DFT results

| crystal | symmetry | system | functional | remark | result |
|---|---|---|---|---|---|
| amorphous SiO2 with 4.1 OH per nm² | - | band of the twist of CH2 bonded to C and N (the lower in wavenumber of 2 such; one mode per cell) at the reacting site after the step O-H* + SiMe3(NEt2) → O-SiMe2(NEt2)* + CH4, 1.5 nm² cell | rev-vdW-DF2 | not checked against measurements; one small patch, and a learned potential made the glass; the product may have lower forms | infrared intensity (per cell, field normal to the surface) 2.0 km/mol |
| t-BaTiO3(001) (space group P4mm) between VN(001) electrodes in short circuit | - | 16 cation planes thick, ending in TiO2 below and BaO above, rock-salt VN strained to fit the film, abrupt single-domain model, polarized toward the top interface, planes counted from the interface that the polarization points away from | r²SCAN+rVV10 | not checked against measurements | mean cation Bader charge in cation plane 13 2.29 e; mean cation Bader charge in cation plane 14 1.56 e; mean cation Bader charge in cation plane 15 2.27 e; mean cation Bader charge in cation plane 16 1.55 e |
| Si vacancy with added 3 H near the interface of pseudomorphic Si0.75Ge0.25 on Si(001) | - | 3.4 Å into the Si from interface 1 | DFT-r2SCAN | one site in one model; shallow levels aren't counted | stable charge with the Fermi level at the VBM of Si0.75Ge0.25 0.00 e; stable charge with the Fermi level at the CBM of Si0.75Ge0.25 -1 e |
| the reaction Mo(CH2CHCH2)Cp(CO)2* → Mo(CH2CHCH)Cp(CO)2* + H* on Mo(110) precovered with 11.4 O per nm² | - | 1.75 nm² cell | rev-vdW-DF2 | the layer has a lower arrangement that the search missed; the layer rearranges into a higher form than its reference, and a lower one may exist | C-H distance in the transition state (breaking bond) 1.76 Å; magnitude of the transition state's imaginary frequency (rigid slab) 83 cm-1; net Bader charge on the adsorbate in the transition state -1.76 e; zero-point correction to the forward barrier -0.09 eV |
| substitutional Ga on the Si site near the Si(001) surface covered with Si4O5N2 | - | 1.6 Å into the amorphous Si4O5N2 from interface 2, at a site bonded to 1 N + 3 O | DFT-HSE06 | one site in one model; shallow levels aren't counted | stable charge across the gap of Si -1 e |
| amorphous ternary oxide containing gallium and zinc in a mole ratio of 1 to 1 | - | Ga atom (neighbours O at 1.95, 1.96, 1.98 and 2.12 Å; H at 1.55 Å; nearest metal Ga at 2.82 Å; 1.55 Å from the defect) at interstitial H (charge -1; as H on metal; nearest metals Ga at 1.5 Å, Zn at 2.1 Å, Ga at 2.7 Å, Zn at 2.9 Å and Ga at 3.1 Å) | DFT-r2SCAN | such values missed their lab check; a learned potential made the glass; usually not the lowest form at this charge; includes a lasting rearrangement of the glass | quadrupole coupling C_Q of ⁷¹Ga -35.6 MHz; field-gradient asymmetry η 0.18 |
| the aqueous cleavage of the Hf-O bond of Hf(OH)3-OHf(OH)3 (a cluster model of HfO2) by H3PO4 | - | no further explicit waters, etchant at 1 mol/L, a path on which the metal first binds the new group | ωB97M-V/C-PCM//B3LYP-D4 | this method missed its lab check; the change with temperature is unreliable; the metal has fewer neighbors than in many solids, so may react far more easily than its film; the metal may hold too few waters; ωB97M-V's barriers on metals are below measured ones; forms with a further bridge, which can be much lower, were left out | log10 of the Eyring rate per bond in s⁻¹ (80 °C, 1 mol/L of etchant) 0.5; log10 of the Eyring rate per bond in s⁻¹ (160 °C, 1 mol/L of etchant) 2.8 |
| 4H-SiC(0001), with one H on each top Si atom | - | etch step (*C)Si(OH)3 + H2O(g) + H2O(g) → *CH + H2O(g) + Si(OH)4(g) (H2O breaking the last Si-C back bond, with a second H2O as the proton's relay; once the site has reacted with 2 H2O), 0.98 nm² cell | HSE06-D3(BJ)//r²SCAN+rVV10 | not checked against measurements; on the hexagonally stacked one of this polytype's two terraces | co-adsorption energy of both molecules before reaction (negative if bound) -1.10 eV |
| oxidation of Si(SiH3)2(OH)-H at its Si-H bond by H2O2 with added HF in aqueous solution (cluster model of Si) | - | 3 further explicit waters, etchant at 1 mol/L, its parts already together, multistep oxidation | LC-ωPBE-D3(BJ)/SMD//B3LYP-D4 | this method missed its lab check; in ωB97M-V/SMD it lies below a neighboring minimum, so is no barrier from that side | Gibbs energy of the first transition state relative to the separated reactants (Si-O forms and H transfer, 25 °C) 65.5 kJ/mol |
| bare bixbyite Sc2O3(111) surface | - | reaction Sc(hfac)* + Hhfac(g) → Sc(hfac)2* + H* (on O) at a top Sc atom (originally bonded to 5 O), 1.67 nm² cell | HSE06-D3(BJ)//r²SCAN+rVV10 | not checked against measurements; a state may be metastable | reaction energy of the ligand's uptake -1.99 eV |
| single Zr atom on freestanding pristine monolayer InSe | - | where it lands, in a periodic sheet of 64 atoms | HSE06+rVV10 on r²SCAN+rVV10 geometries | the spin state depends on the k-mesh | highest filled level relative to the vacuum (on the atom's side) -4.02 eV; lowest empty level relative to the vacuum (on the atom's side) -3.81 eV |
| monoclinic zirconium(IV) oxide | P2_1/c, monoclinic | N_O-Ta_Zr associate, charge 0, on the O site with 4 Zr at 2.15 to 2.27 Å, atom: O with 1 Ta at 1.98 Å and 2 Zr at 2.14 to 2.21 Å, 2.0 Å from the defect | HSE06 ΔSCF on r²SCAN geometries | such values missed their lab check | core-level O 1s binding-energy shift (relative to the same site in the perfect crystal) 0.28 eV; core-level O 1s binding-energy shift (relative to the mean over O's sites in the perfect crystal) 0.03 eV |
| SiCl4 adsorbed on Ru/Si-terminated CsCl-type RuSi(110) precovered with 6.2 CO per nm² | - | 0.97 nm² cell | rev-vdW-DF2 | - | longest Cl-Si bond length within the adsorbate 2.04 Å |
| Cl_i defect in amorphous In-Ga-Zn oxide, cation ratio In:Ga:Zn = 5:1:3 | - | - | HSE06 (relaxed in HSE06) | a learned potential made the glass; not checked against measurements; a lower hop is often missed; one hop doesn't show how mobile it is | standard deviation over sites of the lowest single-hop barrier (charge -1, Cl moves to another place) 0.81 eV |
| hafnium-doped wurtzite Al0.75Sc0.25N (6.25% of the cation sites) with 2.08% compensating cation vacancies | - | (0001) film at -2% biaxial strain, one quasi-random Al32Sc12Hf3N48 cell, lowest unconstrained path found for polarization reversal in 48 formula units | HSE06 on r²SCAN+rVV10 geometries | not checked against measurements | switching barrier 66.8 meV per formula unit |
| α-Ga2O3 | R-3c | interstitial Ni, charge +2, 2 unpaired electrons, no free-carrier scattering, 1e20 defects/cm³, averaged over directions | r²SCAN + T-matrix and Boltzmann transport | this method missed its lab check on dopants that give free carriers; the defect's scattering is probably a little low; leaves out scattering by the defect's spin or reorientation | lattice thermal conductivity at 200 K 20.6 W/(m K); lattice thermal conductivity at 400 K 10.1 W/(m K); lattice thermal conductivity at 600 K 6.90 W/(m K) |
| additional Cl atom in a-Ti35Si22N43 | - | mean over cells, most stable site half filled in equilibrium with ideal Cl2 gas | DFT-r2SCAN | not checked against measurements; a site's energy may be too low, if the glass itself settled; a most stable site has a host atom moved to another place, and a lower one may have been missed; the glass itself settled at a site, which makes this unsure; a learned potential made the glass | log10 of the gas pressure in bar (25 °C) -47.0; log10 of the gas pressure in bar (100 °C) -35.7; log10 of the gas pressure in bar (400 °C) -15.9 |
| rutile SnO2 | P42/mnm | Ni on Sn's site, charge -1, spin 3/2, about D2h symmetry, nucleus: Ni with 6 O at 2.00 to 2.03 Å, part of the defect and with the most spin | r²SCAN on HSE06 geometries | transition-metal guests' couplings missed their lab check; the ground state is unsure; the orbital term is left out, and may be large | axial ⁶¹Ni hyperfine coupling b (A∥ = a + 2b) 13.0 MHz |
| amorphous InGaZnO_x (In/Ga/Zn molar ratio 3/2/1) | - | O atom (bonded to 3 In and 1 Zn; 3.47 Å from the defect) at an O vacancy (charge +2; the missing O was bonded to 1 In and 2 Ga; nearest metals In at 1.9 Å, Ga at 2.2 Å, Ga at 2.7 Å, Ga at 3.4 Å and Ga at 3.5 Å) | LAK on r²SCAN geometries | such values missed their lab check; a learned potential made the glass; includes a lasting rearrangement of the glass | quadrupole coupling C_Q of ¹⁷O 2.05 MHz |
| HfO2(-111) (monoclinic, hydroxylated, 2.3 terminal OH + 2.3 bridging OH + 2.3 H2O per nm²) | - | Cl atom (bonded to Hf of the surface; accepting an H bond from O; Cl-surface Hf 2.56 Å) of reacted Si2Cl6 (split into Cl4Si2 (on O) and 2 × Cl (on Hf)), coverage 0.76 per nm² | r²SCAN ΔSCF on r²SCAN+rVV10 geometries | its lab check passed, but had no case like this; other products may be lower | core-level Cl 2p3/2 binding energy (from the vacuum level of the adsorbate-free surface, calibrated to one measured line) 202.64 eV |
| HfHCp(NH) adsorbed on Hf/N-terminated HfN(100) | - | - | optB88-vdW//rev-vdW-DF2 | the same calculation in rev-vdW-DF2 missed its lab check | formation energy (against Hf(s), CH4(g), NH3(g) and H2(g)) 1.59 eV |
| Zn2SnO4 (dizinc stannate) | P4_122, tetragonal | Ni_Sn, with the pure elements as reservoirs | rev-vdW-DF2 with HSE06 band edges | not checked against measurements | formation energy with Fermi level in mid gap 2.86 eV; most stable charge with Fermi level in mid gap 0.00 e |
| amorphous In-Ga-Zn oxide (In:Ga:Zn = 1:4:1) | - | O atom (bonded to 1 In, 1 Ga and 1 Zn; 2.67 Å from the defect) at an O vacancy holding one H (charge -1; as H on metal; the missing O was bonded to 3 Ga; nearest metals Ga at 1.6 Å, Ga at 1.7 Å, Ga at 2.1 Å, Ga at 3.4 Å and Ga at 3.5 Å) | LAK on r²SCAN geometries | such values missed their lab check; a learned potential made the glass; metals trap two of the electrons, and in HSE06 such forms are almost never as stable as charge +1 | quadrupole coupling C_Q of ¹⁷O 4.88 MHz |
| reaction Cu(P(CH3)3)(acac)* + O* → Cu(P(CH3)3)* + CH3C(O)2CHC(CH3)O* on Cu(111) | - | acac: acetylacetonate | r²SCAN+rVV10//rev-vdW-DF2 | the same calculation in rev-vdW-DF2 missed its lab check; the saddle is only one stage's, and another may be higher; DFT didn't follow the whole path | activation barrier from the separately adsorbed reactants 0.72 eV |
| homogeneous gas reaction AlCl3 + GeH3 → AlCl2 + GeH3Cl (abstraction route) | - | - | ωB97M-V//ωB97X-D3(BJ) | this method missed its lab check on activation energies | activation enthalpy at 298 K (from separated reactants, doublet path) 86.6 kJ/mol |
| Ta_4 supported on CH3-passivated Si(111), every top-layer Si atom capped by a single CH3 | - | lowest form found, unreacted with the surface | DFT-PBEsol | the same calculation in r2SCAN+rVV10 missed its lab check; includes a change of depth between the clusters; rests on an intact structure that is metastable against reacting with the surface | energy to split into adsorbed clusters of 2 and 2 atoms 6.51 eV |
| h-BN | P63/mmc | C on N's site next to C on N's site, at the measured lattice, charge +1, spin 1/2, about C2v symmetry, nucleus: B with 1 N at 1.42 Å and 2 C at 1.51 Å, 1.51 Å from the atom with the most spin | r²SCAN on HSE06 geometries | - | quadrupole coupling eQVzz/h of ¹¹B 4.36 MHz; net spin on the atom (in its Voronoi cell) 0.043 electrons |
| (CH3)3CNH2* → CH3C(CH2)(CH3)NH2* + H* on EtCp-precovered Rh(111) (1.9 EtCp/nm²) | - | 1.57 nm² cell | harmonic transition-state theory on rev-vdW-DF2 | this method missed its lab check on clean surfaces' barriers; may be too fast, as any rise to the separated fragments isn't counted | log10 of the forward rate constant in s⁻¹ (200 °C) 4.6; log10 of the forward rate constant in s⁻¹ (300 °C) 5.9; log10 of the forward rate constant in s⁻¹ (400 °C) 6.9 |
| amorphous InGaZnO_x (In/Ga/Zn molar ratio 10/1/1) | - | O atom (neighbours In at 2.09 Å (which has 5 O), In at 2.22 Å (6 O), In at 2.24 Å (6 O), In at 2.25 Å (6 O)), defect-free, quenched sample 5, 1 eV broadening, energy scale calibrated to ZnO's measured peak | r²SCAN with a full core hole | not checked against measurements; a learned potential made the glass | peak cross-section of the O K-edge absorption (1st of 2 peaks) 1.30 Mb; peak cross-section of the O K-edge absorption (2nd of 2 peaks) 0.86 Mb |
| amorphous In-Zn oxide (In:Zn = 1:5) | - | Zn atom (bonded to 4 O; 3.15 Å from the defect) at interstitial H (charge -1; as H on metal; nearest metals Zn at 1.6 Å, In at 1.9 Å, Zn at 2.2 Å, Zn at 3.1 Å and In at 3.2 Å) | HSE06 on r²SCAN geometries | such values missed their lab check; a learned potential made the glass; usually not the lowest form at this charge; includes a lasting rearrangement of the glass | quadrupole coupling C_Q of ⁶⁷Zn -12.2 MHz |
| non-crystalline InGaZnO4 bearing 6.9 surface OH groups per nm² | - | reaction O-H* + InCp → O-In* + CpH (first ligand exchange), 1.16 nm² cell | rev-vdW-DF2//r²SCAN+rVV10 | not checked against measurements; a ligand has slipped in that state; one patch of a glass that a learned potential made | adsorption energy before reaction (negative if bound) -0.78 eV |
| WC (tungsten monocarbide) | P-6m2, hexagonal | vacancy-assisted Cd migration, on W's site, paired with a vacancy of W | optB86b-vdW on r²SCAN geometries | the same calculation in r2SCAN missed its lab check | activation energy of diffusion at a fixed vacancy concentration 3.17 eV |